Simulation summary

NaNb3Se6 (P-62m) by r2SCAN+rVV10 (remark: the magnetic order is undecided) → net spin moment 0.1 μ_B/atom
CrOF (Pca21) by r2SCAN+U → net spin moment 0.0 μ_B/atom
EuGaO3 (Pnma) by r2SCAN → net spin moment 1.2 μ_B/atom
Li2Mn3Te4 (I-42m) by r2SCAN+rVV10 → net spin moment 0.0 μ_B/atom
ZrMn4Al8 (I4/mmm) by r2SCAN → net spin moment 0.7 μ_B/atom
Cs3NbSe4 (I-43m) by HSE06 → net spin moment 0.0 μ_B/atom
RbCr2AsSe2 (P-6m2) by r2SCAN+rVV10 → net spin moment 0.0 μ_B/atom
Co2RuPd2 (I4/mmm) by r2SCAN → net spin moment 0.0 μ_B/atom
KSr4B3N6 (Im-3m) by r2SCAN → net spin moment 0.0 μ_B/atom
ordered Na1.5Li0.5CoO3 (P1) by r2SCAN → net spin moment 0.0 μ_B/atom
BaSmIr (P-421m) by r2SCAN (remark: 4f moments left out) → net spin moment 0.0 μ_B/atom
TlOF (Pbcm) by r2SCAN → net spin moment 0.0 μ_B/atom